First-principles data

When NiGaSbS4 (space group Pbca) is calculated with r2SCAN+rVV10, the net magnetic moment is 0.00 μB per atom.

When Lu3Co2Si3 (space group Cmcm) is calculated with r²SCAN, the net magnetic moment is 0.00 μB per atom.

We ran r²SCAN on Hf1 La1 Nb1 O5 (space group #13) and found that its net magnetic moment is 0.00 μB per atom.

When Al6 B1 (space group #166) is calculated with r²SCAN, the net magnetic moment is 0.00 μB per atom.

We ran r2SCAN+rVV10 on ordered ZnSb0.5As0.5 (space group #19) and found that its net magnetic moment is 0.00 μB per atom.

We ran r²SCAN on In5 Mn3 O12 (space group #187) and found that its net magnetic moment is 0.00 μB per atom.

When La5Ni2As (space group I4/mcm) is calculated with r²SCAN, the net magnetic moment is 0.00 μB per atom.

When Sc3AlN4 (space group Pmn21) is calculated with r²SCAN, the net magnetic moment is 0.00 μB per atom.

When Ge2 O5 Ti2 (space group #62) is calculated with r2SCAN+U, the net magnetic moment is 0.00 μB per atom.

We ran PBEsol on Fe4 Ir1 Sn3 Ta2 Ti1 (space group #119) and found that its net magnetic moment is 0.00 μB per atom.

When Al1 Fe1 Y1 (space group #74) is calculated with r²SCAN (remark: the magnetic order is undecided), the net magnetic moment is 0.00 μB per atom. In experiments on Al1 Fe1 Y1 (MgZn2 type, P63/mmc), the saturation moment per atom is 0.033 μB.

When C1 Fe1 Mn2 Nb3 (space group #227) is calculated with r²SCAN, the net magnetic moment is 0.84 μB per atom.

We ran r²SCAN on Ir2 Sc1 (space group #65) and found that its net magnetic moment is 0.00 μB per atom.

We ran r²SCAN on Ge3MoN3 (space group P63/mmc) and found that its net magnetic moment is 0.00 μB per atom.

We ran r²SCAN on Ga1 Ni2 Ta3 (space group #10) (remark: the magnetic order is undecided) and found that its net magnetic moment is 0.03 μB per atom.

We ran r²SCAN on Co16 La2 V1 (space group #160) and found that its net magnetic moment is 1.28 μB per atom.

We ran r2SCAN+rVV10 on ZnAl2TaS6 (space group I41md) and found that its net magnetic moment is 0.00 μB per atom.

We ran r2SCAN+rVV10 on Cr2 S5 Sn2 (space group #62) and found that its net magnetic moment is 0.00 μB per atom.

When Ag1 O6 P1 Sc2 (space group #4) is calculated with r2SCAN+rVV10, the net magnetic moment is 0.00 μB per atom.

When Mg2 N4 Ti1 V1 (space group #119) is calculated with PBEsol, the net magnetic moment is 0.00 μB per atom.

We ran r²SCAN on Au1 Ga1 O5 Pd2 (space group #47) and found that its net magnetic moment is 0.00 μB per atom.

We ran r2SCAN+rVV10 on Al2 K3 Mn5 O14 (space group #8) and found that its net magnetic moment is 0.00 μB per atom.

We ran r²SCAN on Fe1 In1 Rh2 (space group #225) and found that its net magnetic moment is 1.13 μB per atom.

We ran r2SCAN+rVV10 on barium digermanide (space group #164) and found that its net magnetic moment is 0.00 μB per atom.

We ran r²SCAN on InMoN2 (space group P-3) and found that its net magnetic moment is 0.00 μB per atom.

We ran PBEsol on NaCl-type yttrium arsenide and found that its net magnetic moment is 0.00 μB per atom.

When GaP3N6 (space group P21/c) is calculated with r2SCAN+rVV10, the net magnetic moment is 0.00 μB per atom.

When In1 Mg1 N3 Zr1 (space group #44) is calculated with r²SCAN, the net magnetic moment is 0.00 μB per atom.

We ran r²SCAN on Fe2Co5Ga (space group P4/mmm) and found that its net magnetic moment is 1.83 μB per atom.

When AlN (space group Fm-3m) is calculated with r²SCAN, the net magnetic moment is 0.00 μB per atom.

We ran r²SCAN on Ba1 Hg1 Rb1 Sb1 (space group #216) and found that its net magnetic moment is 0.00 μB per atom.

When As2 Cu7 O12 (space group #2) is calculated with r²SCAN, the net magnetic moment is 0.05 μB per atom.